Simulation summary

We ran r²SCAN on Hf2Pd2In (P4/mbm) and found that its volume is 18.9 Å³/atom.

When a Cu atom occupying a Si lattice site (Cu_Si) in 8H-carborundum (P6_3mc, hexagonal) is calculated with r2SCAN, against HSE06's band edges, the defect's donor level, below the conduction-band bottom is 2.15 eV, the defect's acceptor level, above the valence-band top is 1.51 eV and the defect's deepest level, from the nearer band edge is 1.15 eV.

When InGe3Bi (P2_1/m, monoclinic) is calculated with r2SCAN+rVV10, the calculated band gap is 0.00 eV.

We ran r²SCAN on the (110) surface of Ta2VO6 (P42/mnm) and found that its adsorption energy of whole H2 in r2SCAN is -0.31 eV.

We ran r²SCAN on the (101) surface of NbMo intermetallic (Cmmm, orthorhombic) and found that its surface energy is 2.91 J/m2.

When the hafnium tin oxide Hf3SnO8 (P2, monoclinic) is calculated with a fit to the RPA's screening (on r2SCAN's bands), the inverse range of the screening is 1.46 Å⁻¹.

We ran r²SCAN on BiCuP2S6 (R-3, rhombohedral) and found that its electronic permittivity by r2SCAN is 7.17.

When CeSbSe (P4/nmm, tetragonal) is calculated with r2SCAN+rVV10, the volume is 27.0 Å³/atom.

We ran r²SCAN on triclinic dimagnesium diborate and found that its formation energy is -2.85 eV/atom.

We ran r²SCAN on the (110) surface of terbium gallium oxide Tb3GaO6 (Cmc2_1, orthorhombic) (remark: 4f levels left out) and found that its ionization energy is 5.54 eV.

We ran r2SCAN+rVV10 on Y4Cu2AuSb8 (P-4m2) and found that its shear modulus is 31 GPa and its Young's modulus is 83 GPa.

When the hafnium palladium phosphide HfPd7P2 (I4/mmm, tetragonal) is calculated with r²SCAN, the formation energy is -0.66 eV/atom.